Q: What does r²SCAN give for ScAs (No. 194)?
A: The states at the Fermi level per eV per atom of its element (Sc 3d) is 0.18, the states at the Fermi level per eV per atom of its element (As 4s) is 0.00 and the states at the Fermi level per eV per atom of its element (As 4p) is 0.048.

Q: What does HSE give for AuRb$_{5}$H$_{4}$ (No. 12)?
A: The calculated least direct gap is 3.19 eV, the calculated band gap with spin-orbit coupling is 3.12 eV and the calculated least direct gap with spin-orbit coupling is 3.12 eV.

Q: What does r2SCAN+rVV10 give for HfAg$_{2}$Te$_{3}$ (No. 12)?
A: The electron density of states mass is 2.4 m_e, the effective density of conduction states at 300 K is 9.4e+19 per cm³, the distance to the next conduction band is 0.22 eV, the hole mass is 0.54 m_e, the hole density of states mass is 1.3 m_e and the effective density of valence states at 300 K is 3.5e+19 per cm³.

Task: estimate the r²SCAN result for In$_{8}$Pd$_{3}$Sr$_{3}$ (No. 12).
Answer: formation energy -0.59 eV/atom

Q: What does r2SCAN+U give for Ba$_{4}$Mn$_{3}$CmO$_{12}$ (No. 12)?
A: The largest spin moment within a sphere is 5.44 μB.

Q: What does r²SCAN give for Cu$_{2}$Mg$_{3}$Ca$_{2}$ (No. 12) (remark: metallic, and in good metals electrons carry most of the heat)?
A: The bulk over shear modulus is 1.88, the longitudinal sound speed is 4.94 km/s, the transverse sound speed is 2.76 km/s, the mean sound speed is 3.07 km/s, the Debye temperature is 322 K and the minimum lattice thermal conductivity is 0.72 W/(m K).

Q: What does r²SCAN give for Pt$_{2}$Ni$_{5}$V (No. 55)?
A: The states at the Fermi level per eV per atom of its element (V 3d) is 1.19, the states at the Fermi level per eV per atom of its element (Ni 3d) is 1.36 and the states at the Fermi level per eV per atom of its element (Pt 5d) is 0.48.

Q: What does r2SCAN+rVV10 give for C$_{10}$H$_{8}$Br$_{2}$N$_{2}$Zn (No. 15)?
A: The electrons per atom (filled shells, N 2p) is 3.7, the band centre from the valence band top (filled shells, N 2p) is -4.85 eV, the electrons per atom (filled shells, H 1s) is 0.7, the band centre from the valence band top (filled shells, H 1s) is -5.96 eV, the electrons per atom (filled shells, Zn 3d) is 10 and the band centre from the valence band top (filled shells, Zn 3d) is -5.22 eV.

Task: estimate the r2SCAN+U shifted to the HSE06 gap result for Cr$_{2}$Ca$_{3}$O$_{7}$ (No. 36).
Answer: refractive index at long wavelengths 2.31, electronic permittivity 5.35, refractive index at 589 nm 2.54, birefringence at long wavelengths 0.149, birefringence at 589 nm 0.227 and onset of direct absorption at 1 per μm 2.46 eV

Task: estimate the r2SCAN+rVV10 result for Sn$_{4}$SeS$_{5}$ (No. 12).
Answer: absorption of a small sphere in water (400 to 700 nm) 13 μm²/μm³ and absorption of a small sphere in water (700 to 1350 nm) 11 μm²/μm³

Task: estimate the r2SCAN+rVV10 result for C$_{6}$H$_{4}$N$_{4}$O$_{3}$Zn (No. 14).
Answer: mean Bader basin volume (Zn) 10.2 Å³, mean Bader basin volume (C) 9.4 Å³, mean Bader basin volume (O) 15.1 Å³, mean Bader basin volume (N) 12.7 Å³ and mean Bader basin volume (H) 5.3 Å³

Q: What does r²SCAN give for BiRhMg$_{2}$ (No. 123)?
A: The mean Bader basin volume (Mg) is 6.6 Å³, the mean Bader basin volume (Rh) is 32.2 Å³ and the mean Bader basin volume (Bi) is 36.4 Å³.

Q: What does r²SCAN give for MgInSn2 (Cmcm)?
A: The electrons per atom (filled shells, In 5s) is 1.6, the band centre from the Fermi level (filled shells, In 5s) is -4.60 eV, the electrons per atom (filled shells, In 5p) is 1.8, the band centre from the Fermi level (filled shells, In 5p) is -3.32 eV, the electrons per atom (filled shells, Sn 5s) is 1.6 and the band centre from the Fermi level (filled shells, Sn 5s) is -6.87 eV.

Q: What does r²SCAN give for ZnPt$_{3}$Hf$_{2}$ (No. 99)?
A: The permittivity at 633 nm (ε1) is 12 and the permittivity at 633 nm (ε2) is 13.

Task: estimate the r²SCAN result for Rh$_{2}$GeSb (No. 31).
Answer: states at the Fermi level 0.15 per eV per atom

Task: estimate the r²SCAN result for AlPd$_{2}$La$_{6}$ (No. 71).
Answer: electrons per atom (filled shells, Al 3p) 2.1 and band centre from the Fermi level (filled shells, Al 3p) -1.43 eV